{"formula": "Ag2Ge2SSb2Se5", "sg": "Pc", "xc": "DFT-r2SCAN", "volume per atom [Å³/atom]": 25.1}
{"formula": "BiRh6Sn5(2-1-12) surface", "sg": "P31m", "xc": "DFT-r2SCAN", "surface energy [J m-2]": 1.40}
{"formula": "ordered Ga0.2Al0.8As", "sg": "P3m1", "xc": "DFT-HSE06", "calculated direct band gap [eV]": 2.11, "calculated band gap including spin-orbit coupling [eV]": 2.00, "D_calc [g cm⁻³]": 4.00, "energy relative to competing phases [meV atom⁻¹]": 3}
{"formula": "TlAlSi2O6", "sg": "I41/a", "xc": "DFT-r2SCAN", "net magnetic moment μ [Bohr magnetons per atom]": 0.00}
{"formula": "AgIn2NaSe4", "sg": "R-3m", "case": "temperature: 600, bands: hse06, carriers: holes, doping: 19", "xc": "AMSET without the carriers' screening of phonons (r²SCAN's bands fitted to HSE06's, with spin-orbit coupling)", "polar optical phonon scattering rate of holes in the pure crystal at 600 K [per ps]": 322.8, "AMSET thermopower at 600 K for 10¹⁹ cm⁻³ hole doping [μV/K]": 497}
{"formula": "BaNa2S2", "sg": "P-3m1", "xc": "DFT-HSE06", "calculated direct band gap [eV]": 4.00, "D_calc [g cm⁻³]": 3.04, "energy relative to competing phases [meV atom⁻¹]": 5}
{"formula": "Bi2Nd3O2(105) surface", "sg": "I4/mmm", "xc": "r²SCAN+rVV10", "electron work function [eV]": 3.86}
{"formula": "Sb2Sr", "sg": "P21/m", "xc": "vdW-DF-cx", "D_calc [g cm⁻³]": 6.02, "energy relative to competing phases [meV atom⁻¹]": -23, "D(E_F) [per eV per atom]": 0.22}
{"formula": "ordered Ta0.5Nb0.5S2", "sg": "R3m", "xc": "optB86b-vdW", "net magnetic moment μ [Bohr magnetons per atom]": 0.00}
{"formula": "AuPt4Sb4SnY5", "sg": "I-4", "xc": "DFT-r2SCAN", "E_form [eV/atom]": -1.27}
{"formula": "AgInSe4Zn2", "sg": "Pmn21", "xc": "DFT-r2SCAN", "net magnetic moment μ [Bohr magnetons per atom]": 0.00}
{"formula": "Sc3B3N", "sg": "C2/m", "case": "(11-1) surface", "xc": "DFT-PBEsol", "electron work function [eV]": 3.12}
{"formula": "BaSrHgSn", "sg": "P4/nmm", "xc": "DFT-HSE06", "calculated energy gap [eV]": 0.36}
{"formula": "AlCu2GaO4", "sg": "P-3m1", "xc": "r²SCAN+U", "incompressibility [GPa]": 178}
{"formula": "Mg5OS4", "sg": "P3m1", "xc": "r²SCAN+rVV10", "incompressibility [GPa]": 80}
{"formula": "O7Te2Tl2", "sg": "Imma", "xc": "DFT-r2SCAN", "incompressibility [GPa]": 113}
{"formula": "BaLi3Mg2Sb4Y(0001) surface", "sg": "P3m1", "xc": "DFT-r2SCAN", "surface energy [J m-2]": 0.39}
{"formula": "lanthanum gadolinium oxide", "sg": "Pna21", "xc": "HSE06, on the structure from r²SCAN, of the electrons alone, at long wavelengths", "refractive index": 2.017, "optical birefringence": 0.052}
{"formula": "BiISr2", "sg": "R-3m", "case": "temperature: 300", "xc": "r²SCAN+rVV10", "lattice thermal conductivity along [001] at 300 K obtained by solving the BTE with r2SCAN force constants [W/(m·K)]": 0.87}
{"formula": "BaGa4", "sg": "I4/mmm", "case": "spin-orbit: if heavy", "xc": "phonons alone in r²SCAN, at 300 K", "r2SCAN electron-phonon resistivity at 300 K, SOC-corrected where applicable [μΩ-cm]": 21.58, "conduction-electron mean free path at 300 K calculated with r2SCAN plus any correction for spin-orbit interaction [nm]": 10.0}
{"formula": "Al8N12Ti3", "sg": "P31m", "xc": "DFT-r2SCAN", "net magnetic moment μ [Bohr magnetons per atom]": 0.00}
{"formula": "Ba4N4Zr", "sg": "P-1", "case": "temperature: 300", "xc": "DFT-HSE06", "phonon thermal conductivity along c at 300 K from Boltzmann transport calculations with the HSE06 hybrid functional [W/(m·K)]": 1.08}
{"formula": "Mg5Al6O14", "sg": "P2/m", "case": "temperature: 300", "xc": "Boltzmann equation in r²SCAN", "average lattice thermal conductivity at 300 K (r2SCAN) [W/(m·K)]": 13.0, "worst-direction phonon thermal conductivity k_ph at 300 K (Boltzmann transport, r2SCAN) [W/(m·K)]": 9.06, "max-to-min anisotropy ratio of the phonon thermal conductivity at 300 K from r²SCAN BTE calculations": 2.22, "r2SCAN Boltzmann-equation mean phonon linewidth relative to frequency at 300 K [%]": 1.43, "off-diagonal share of the lattice thermal conductivity at 300 K from r2SCAN Boltzmann transport [%]": 7.97}
{"formula": "Ti4GeN2", "sg": "Cmcm", "case": "(130) surface", "xc": "DFT-r2SCAN", "electron work function [eV]": 3.79}